compound	space group	case	theory	d(Ga–Sb) of the most stretched bond at biaxial strain ε = 10% [Å]	d(Ga–Sb) of the most stretched bond at biaxial strain ε = 12% [Å]	d(Ga–Sb) of the most stretched bond at biaxial strain ε = 14% [Å]	d(Ga–Sb) of the most stretched bond at biaxial strain ε = 16% [Å]	d(Ga–Sb) of the most stretched bond at biaxial strain ε = 18% [Å]
GaSb	No. 216	(110) equi-biaxial tensile straining with free Poisson relaxation perpendicular to the plane	r²SCAN	2.883	2.938	2.990	3.042	3.092